Computed values

- orthorhombic C4Hf2NbV (space group Pmmm): PBEsol bulk modulus 275 GPa
- MgTiCu4In2 (space group P4/mmm): PBEsol computed band gap 0.00 eV
- orthorhombic ordered Al0.25In0.75O (space group Amm2): HSE06 density 5.410 g/cm³, mean distance to the nearest neighbour 2.007 Å, lattice constant a 5.359 Å, lattice constant b 5.353 Å, lattice constant c 9.319 Å, mean distance from In to its 4 nearest neighbours 2.205 Å
- tetragonal ordered Sc0.5Ga0.25Al0.25N (space group P4/mmm), P = 4.5 GPa: HSE06 volume 10.1 Å³ per atom
- tetragonal GaGeIr2Sr2 (space group P4mm): MS2 computed band gap 0.00 eV
- CaSnP2 (space group I-42d): LDA electron effective mass 0.68 electron masses
- tetragonal CoMnZn4 (space group P4/mmm), ε = -3% along [100], all other strain components zero: LDA density of states within about 0.2 eV of the Fermi level 0.583 states/eV per atom, largest spin moment on one atom 2.467 μB
- tetragonal ordered SrS0.75Se0.25 (space group P4/mmm), P = 0.5 GPa: r2SCAN-L volume 27.9 Å³ per atom